| compound | symmetry | functional | volume-normalised absorption cross-section of a small spherical particle in water over 400–700 nm [μm²/μm³] | volume-normalised absorption cross-section of a small spherical particle in water over 700–1350 nm [μm²/μm³] |
|---|---|---|---|---|
| Zr-Cu-Ga compound ZrCu3Ga | P21/m, no. 11 | r²SCAN | 16 | 4.9 |
| C15 HoPt2 | - | r²SCAN | 10 | 5.6 |
| plutonium monotelluride (PuTe) | Fm-3m, no. 225 | r²SCAN+rVV10 | 16 | 14 |
| CaNi2Sb2 (calcium nickel antimonide) | P4/nmm, no. 129 | r²SCAN | 22 | 8.4 |
| Sr3Ga4Ge4 | C2/m | r²SCAN | 13 | 5.6 |
| Y-Mg-Ga compound Y5MgGa4 | P4/mmm, no. 123 | r²SCAN | 14 | 3.2 |
| Y-Pd-Al compound Y3Pd3Al | Cmcm, no. 63 | r²SCAN | 30 | 4.8 |
| Nd-Ni-Sn compound NdNiSn | Pnma, no. 62 | r²SCAN | 14 | 6.7 |
| SrLaPd2As2 (strontium lanthanum palladium arsenide) | P-3m1, no. 164 | r²SCAN | 17 | 8.0 |
| Cu-Au-Zn compound Cu4Au3Zn4 | Immm, no. 71 | r²SCAN | 27 | 1.3 |
| Th4GeAsSe2 | P2/m, no. 10 | r²SCAN+rVV10 | 20 | 14 |
| Sr-Ag-In compound Sr3Ag4In4 | Immm, no. 71 | r²SCAN | 20 | 6.2 |
| Ni10Ga6B (nickel gallium boride) | P-31m, no. 162 | r²SCAN | 18 | 6.0 |
| Zr7PS12 | R-3, no. 148 | r²SCAN | 9.6 | 1.9 |
| Mg5Pt2Bi2 | Cmce | r²SCAN | 14 | 3.7 |
| MgCu15Zn4 | P4/mmm | r²SCAN | 29 | 0.72 |
| CaPd4Sb2 (calcium palladium antimonide) | P42/mnm, no. 136 | r²SCAN | 26 | 5.3 |
| In5S8 (indium sulfide) | F-43m, no. 216 | r²SCAN | 2.7 | 2.7 |
| Ba2Bi | I4/mmm | r²SCAN+rVV10 | 13 | 4.2 |
| YSc2Cu4Si4 (yttrium scandium copper silicide) | Immm, no. 71 | r²SCAN | 12 | 5.0 |
| Cu2AsSeS2 | Cmc21, no. 36 | r²SCAN | 9.0 | 9.6 |
| AgAuZn5 | Imma | r²SCAN | 12 | 4.3 |
| CuHgCr4S8 (copper mercury chromium sulfide) | F-43m, no. 216 | r²SCAN | 8.7 | 2.7 |
| Zr-Zn-Al compound Zr3Zn2Al | Cmmm, no. 65 | r²SCAN | 13 | 3.9 |